DFT results

tetragonal KCoO2 (potassium cobalt oxide) [I-42d, No. 122], transition: Néel | r²SCAN+rVV10 fit to orders | Curie–Weiss temperature ΘCW from exchange parameters fitted to magnetic orderings -1375 K | spin-wave bandwidth (total-energy mapping method) 240 meV | spin-wave velocity (total-energy mapping) 74.3 km/s
orthorhombic PaNiPt2 intermetallic [Cmcm, No. 63] | r²SCAN | V/N 16.9 A^3/atom
Ba2MnO4 [I4/mmm] | r²SCAN+rVV10 | density ρ 6.50 g/cc | cohesive energy Ec 5.50 eV atom⁻¹
LiV3O4 [P21] | r²SCAN+U | V/N 9.4 A^3/atom